Calculated properties

| crystal | symmetry | functional | result |
|---|---|---|---|
| palladium trichloride | C2/c | r²SCAN | electron mass (at 12° from the normal to the ab plane) 0.73 m_e; electron mass (along b) 0.74 m_e; electron mass (at 12° from a) 2.7 m_e |
| Rb2Nd2PaS6 | C2/m | r2SCAN+rVV10 | electron mass (at 18° from [101]) 1.1 m_e; electron mass (along b) 1.3 m_e; electron mass (at 11° from [10−1]) 1.6 m_e |
| Rb2Zn3GeP4 | C222 | r²SCAN | electron mass (along a) 0.19 m_e; electron mass (along c) 0.19 m_e; electron mass (along b) 3.8 m_e |
| KAuSe5 | Ibam | r2SCAN+rVV10 | electron mass (along b) 0.20 m_e; electron mass (along a) 2.7 m_e; electron mass (along c) 33 m_e |
| C9H10F6O5 | P21 | r2SCAN+rVV10 | electron mass (along b) 3.6 m_e |
| ordered Ba0.75Sr0.25S | P4/mmm | r2SCAN+rVV10 | electron mass (in the ab plane) 0.38 m_e; electron mass (along c) 0.75 m_e |
| NaCaRhCl6 | P-31c | r2SCAN+rVV10 | electron mass (in the ab plane) 14 m_e; electron mass (along c) 4.5 m_e |
| AgCd3PS6 | Cc | r²SCAN | electron mass (along [10−1]) 0.38 m_e; electron mass (along b) 0.46 m_e; electron mass (along [101]) 0.46 m_e |
| C4H12Cl4Se2Te | P21/c | r2SCAN+rVV10 | electron mass (along b) 0.74 m_e; electron mass (at 16° from the normal to the bc plane) 0.83 m_e; electron mass (at 16° from c) 28 m_e |
| MgZn2WN4 | I-42m | r²SCAN | electron mass (in the ab plane) 1.1 m_e; electron mass (along c) 0.42 m_e |
| LaGd3V4O16 | C222 | r²SCAN | electron mass (along a) 1.1 m_e; electron mass (along b) 1.4 m_e; electron mass (along c) 1.4 m_e |
| Er2O2(CN2) | P-3m1 | r²SCAN | electron mass (in the ab plane) 0.58 m_e; electron mass (along c) 1.2 m_e |